First-principles data

[r²SCAN+SOC] orthorhombic Mg5Y3 in Cmmm, Li replacing Mg (LiMg) (site 3 of 3), 1 out of 20: density of electronic states g(E) within roughly 0.4 eV on either side of the Fermi level = 0.792 states/eV per atom
[r2SCAN] rhombohedral Sc2PbZrO6 in R3, neutral O-site vacancy (VO) (site 2 of 2), pure-element reservoirs, 30-atom supercell: formation energy E_f = 5.85 eV
[LDA] triclinic PdSi7O16 in P1, intermediate defect pair: net spin magnetisation per cell = 2 Bohr magnetons, largest single-site spin moment (m_max) = 0.716 Bohr magnetons
[vdW-DF2] Ir2Ni5Ga in Fmmm, (110) surface, 10.4 Å film: density of electronic states g(E) within roughly 0.2 eV on either side of the Fermi level = 1.486 states/eV per atom
[r²SCAN+SOC] NbMoS2Se2, Te replacing S (TeS) (next to 1 Mo and 2 Nb) in a sheet, 1 out of 12 (remark: doubtful: it includes the strain energy of another functional's geometry): energy of substitution = 1.11 eV
[r2SCAN] KNaGe2As2, thin (11-20)-oriented layer, roughly 8 angstroms thick: EA = 2.64 eV
[SevenNet-0 (machine-learned potential)] PdAg4Sn in C2/m, (100) surface, 8.6 Å film: surface energy per unit area = 0.87 J/m²
[MACE-MPA-0 (machine-learned potential)] Sr6HfO8 in Fm-3m: VRH shear modulus G = 53.82 GPa, E_Hill = 132.3 GPa, C11 = 153.1 GPa, C12 = 45.62 GPa, C44 = 53.87 GPa, Poisson's ratio νH in the Hill approximation = 0.229
[PBEsol] hexagonal Zn2Mo3O8 in P63mc, As replacing O (AsO) (next to 2 Mo and 1 Zn), 1 out of 16 (remark: doubtful: the cells may differ in a second way, such as a distortion that only some of them made, so their differences needn't come from the stated change): density of electronic states g(E) within roughly 0.4 eV on either side of the Fermi level = 0.177 states/eV per atom
[HSE06] cubic MgInBi in F-43m (remark: doubtful: it includes the strain energy of another functional's geometry): ΔHf = -0.12 eV/atom
[r2SCAN] hexagonal Mg2NiSi in P63/mmc, (10-10)-oriented surface, film thickness 10.6 Å: density of electronic states g(E) within roughly 0.4 eV on either side of the Fermi level = 0.333 states/eV per atom
[PBEsol] RbCrC2O6 in R-3, Ge substituting for C, 1 in 8 (remark: doubtful: two programs disagree under PBEsol): energy of substitution = 0.92 eV
[LDA] monoclinic K2SnBr4 in C2/m, (110)-oriented surface, film thickness 8.1 Å: ionization potential = 6.22 eV
[HSE06+D3] monoclinic RhGaSe3 in P21/m: V/N = 22.9 Å³/atom
[revM11] rhombohedral Sc2GeSe4 in R3m: calculated largest energy gap near the Fermi level = 4.642 eV, calculated electronic gap between occupied and empty levels = 4.642 eV
[r²SCAN+rVV10] Y3Pd12Ag in P4/mmm, neutral Ag-on-Y antisite (site 2 of 2), 32-atom cell: density of electronic states g(E) within roughly 0.4 eV on either side of the Fermi level = 0.681 states/eV per atom